DFT results

Task: estimate the r2SCAN meta-GGA result for Y₂Rh₃CuGa₄ [P4̄m2].
Answer: Y 4d orbital occupancy per atom 1.9, yttrium 4d band centre (filled states only, Fermi level at zero) -2.69 eV, Rh 4d orbital occupancy per atom 8.4, rhodium 4d band centre (filled states only, Fermi level at zero) -2.65 eV, Cu 3d orbital occupancy per atom 9.7 and copper 3d band centre (filled states only, Fermi level at zero) -3.39 eV

Q: What does r2SCAN+rVV10 give for C₁₈H₁₄BrNO [P2₁]?
A: The N 2p orbital occupancy per atom is 3.5, the centre of gravity of the occupied N 2p states with respect to the top of the valence band is -4.44 eV, the Br 4p orbital occupancy per atom is 5.0 and the centre of gravity of the occupied Br 4p states with respect to the top of the valence band is -2.78 eV.

Task: estimate the r2SCAN meta-GGA result for SrPd₂AsP [I4/mmm].
Answer: Pd 4d orbital occupancy per atom 9.3, palladium 4d band centre (filled states only, Fermi level at zero) -3.38 eV, As 4s orbital occupancy per atom 1.7, arsenic 4s band centre (filled states only, Fermi level at zero) -11.30 eV, As 4p orbital occupancy per atom 3.9 and arsenic 4p band centre (filled states only, Fermi level at zero) -3.39 eV

Task: estimate the r2SCAN meta-GGA result for Gd2Hf2O7 [Fd-3m].
Answer: O 2p orbital occupancy per atom 4.9 and centre of gravity of the occupied O 2p states with respect to the top of the valence band -2.06 eV

Task: estimate the r2SCAN meta-GGA result for BaZn₆Ga₁₂ [R3̄m].
Answer: Ga 4p orbital occupancy per atom 2.3 and gallium 4p band centre (filled states only, Fermi level at zero) -3.66 eV

Q: What does r2SCAN+rVV10 give for Rb₃NaAg₂Sb₂ [Pm]?
A: The Sb 5p orbital occupancy per atom is 4.5 and the centre of gravity of the occupied Sb 5p states with respect to the top of the valence band is -0.89 eV.

Q: What does r2SCAN meta-GGA give for YSc₅Se₆ [C2/m]?
A: The Y 4d orbital occupancy per atom is 2.3, the Sc 3d orbital occupancy per atom is 2.0, the scandium 3d band centre (filled states only, Fermi level at zero) is -3.20 eV, the Se 4p orbital occupancy per atom is 4.7 and the selenium 4p band centre (filled states only, Fermi level at zero) is -5.32 eV.

Q: What does r2SCAN+U give for ZnNiP₂O₇ [P1̄]?
A: The Zn 3d orbital occupancy per atom is 10, the centre of gravity of the occupied Zn 3d states with respect to the top of the valence band is -3.93 eV, the Ni 3d orbital occupancy per atom is 8.2, the centre of gravity of the occupied Ni 3d states with respect to the top of the valence band is -2.49 eV, the P 3p orbital occupancy per atom is 1.1 and the centre of gravity of the occupied P 3p states with respect to the top of the valence band is -5.78 eV.

Q: What does r2SCAN meta-GGA give for CaLuAgS₃ [C2/m]?
A: The Ag 4d orbital occupancy per atom is 9.8, the centre of gravity of the occupied Ag 4d states with respect to the top of the valence band is -3.84 eV, the Lu 5d orbital occupancy per atom is 1.9, the Lu 4f orbital occupancy per atom is 14, the centre of gravity of the occupied Lu 4f states with respect to the top of the valence band is -4.91 eV and the S 3p orbital occupancy per atom is 5.0.

Task: estimate the r2SCAN meta-GGA result for ScMn6As4 [P-6m2].
Answer: Sc 3d orbital occupancy per atom 1.9, scandium 3d band centre (filled states only, Fermi level at zero) -2.50 eV, Mn 3d orbital occupancy per atom 5.7, manganese 3d band centre (filled states only, Fermi level at zero) -3.15 eV, As 4s orbital occupancy per atom 1.7 and arsenic 4s band centre (filled states only, Fermi level at zero) -12.14 eV

Task: estimate the r2SCAN+rVV10 result for Tc3Te4Cl [P-1].
Answer: Tc 4d orbital occupancy per atom 6.1, centre of gravity of the occupied Tc 4d states with respect to the top of the valence band -3.20 eV, Te 5s orbital occupancy per atom 1.8, centre of gravity of the occupied Te 5s states with respect to the top of the valence band -11.62 eV, Te 5p orbital occupancy per atom 4.1 and centre of gravity of the occupied Te 5p states with respect to the top of the valence band -3.28 eV

Q: What does r2SCAN+rVV10 give for LaAcBiN [P4/nmm]?
A: The N 2p orbital occupancy per atom is 3.9 and the centre of gravity of the occupied N 2p states with respect to the top of the valence band is -2.20 eV.